Simulation summary

Task: estimate the r2SCAN+rVV10 result for RhMgP (P6₃/mmc).
Answer: heat of formation -0.59 eV per atom

Task: estimate the DFT (r2SCAN) result for Au₂Nb₃ (I4/mmm).
Answer: heat of formation -0.19 eV per atom